Calculated properties

LiGaSnSe4 in I-4 by MACE-MPA-0 (machine-learned potential) (remark: without LO-TO splitting) → top optical phonon 292 cm-1
Al3Ag2Cu2 in #107 by DFT (PBEsol) → theoretical band gap 0.00 eV
V2MoAl in #131 by MS1 → reflectance at 589 nm 58.94 %, refractive index at 589 nm 3.788, extinction coefficient at 589 nm 3.739, refractive index at 193 nm 1.150, extinction coefficient at 193 nm 2.122
2H-cuprous aluminate, +1% biaxial strain in the (10-10) plane by HSE06 hybrid DFT → theoretical band gap 3.36 eV
BeAs2 in #15, +1.6% biaxial strain in the (001) plane by HSE06 hybrid DFT → mean electron mass 0.20 m_e
TiVMo2N4 in #156 by DFT-LDA → density of states within about 0.2 eV of the Fermi level 0.463 states/eV per atom
laughing gas (N2O) in #62, +1.12% shear strain between [001] and [100] by mTASK (remark: doubtful) → hole mass (harmonic mean over directions) 4.085 m_e
brownmillerite Sr2In2O5 in #46, +1.6% biaxial strain in the (100) plane, other dimensions held by DFT (PBEsol) → mean electron mass 0.28 m_e
zinc aluminum selenide (ZnAl2Se4) in #166, +1% biaxial strain in the (0001) plane by r2SCAN-L → hole mass (harmonic mean over directions) 0.769 m_e
FePdS2 in #187 by DFT-LDA (remark: doubtful) → volume 14.2 Å³/atom
HfTi2Se6 in #12 by r2SCAN+D3(BJ) → density 5.850 g/cm³, mean distance to the nearest neighbour 2.562 Å, lattice constant a 16.23 Å, lattice constant b 3.618 Å, lattice constant c 7.545 Å, β of the conventional cell 106.5 °
ordered GaTe0.5Se0.5 in #156 by r2SCAN+D3(BJ) → bulk modulus 30 GPa
TiIrO4 in #65 by r2SCAN meta-GGA → theoretical band gap 0.00 eV
Mg3ZnSeS2Te in #25, Pmm2 order with 29% unlike pairs by HSE06 hybrid DFT → energy relative to the Pmm2 order with 57% unlike pairs -3.562 meV/atom
Hf3In5 in #47 by r2SCAN meta-GGA → density of states within about 0.2 eV of the Fermi level 0.439 states/eV per atom
YCuPb in P63/mmc by r2SCAN meta-GGA → lattice constant a 4.550 Å, lattice constant c 7.570 Å, density 8.799 g/cm³, mean distance to the nearest neighbour 2.831 Å
iron disilicide (FeSi2) in #225, +0.5% biaxial strain in the (111) plane by r2SCAN meta-GGA → density of states within about 0.2 eV of the Fermi level 0.846 states/eV per atom, mean Fermi velocity 4.225 10⁵ m/s, energy relative to the unstrained cell 0.481 meV/atom, mean in-plane stress, positive in tension 1.165 GPa
V2GaC MAX phase, +1.2% biaxial strain in the (10-10) plane by HSE06 hybrid DFT → theoretical band gap 0.00 eV
WMoS3Se, sheet, -1% uniaxial strain in its plane, at right angles to a shortest lattice vector by GFN1-xTB (tight binding) → mean electron mass 0.53 m_e
RuCu2O5 in I4mm by PBEsol+DMFT → largest lasting moment of a d shell in the paramagnet 0.829 μB, largest instantaneous moment of a d shell 1.504 μB
MnAgIn2Te4 in #121 by PET-OMat-S (machine-learned potential) → bulk modulus 32 GPa
Ca2SiTe4 in #65 by r2SCAN meta-GGA → density of states within about 0.4 eV of the Fermi level 0.214 states/eV per atom
Sb2MoO6 in #41 by DFT (PBEsol) (remark: doubtful) → mean electron mass 0.84 m_e
LaIr2Zn2 in #139 by r2SCAN meta-GGA → elastic constant C33 182.8 GPa, elastic constant C44 21.25 GPa, Poisson's ratio (Hill average) 0.390, longitudinal speed of sound in a polycrystal 3.733 km/s, transverse speed of sound in a polycrystal 1.586 km/s, elastic Debye temperature 201.7 K